Simulation summary

cubic ZrIrAgIn (space group F-43m); LDA; density of states within about 0.2 eV of the Fermi energy 0.718 states/eV per atom; mean carrier speed at the Fermi energy 3.752 10⁵ m/s
tetragonal Zr2TiMoN4 (space group I4/mmm); PBEsol; density of states within about 0.2 eV of the Fermi energy 0.588 states/eV per atom; polycrystalline shear modulus in the Voigt-Reuss-Hill approximation 147.9 GPa; E_Hill 379.6 GPa; C11 580.6 GPa; C12 162.1 GPa; C13 126.0 GPa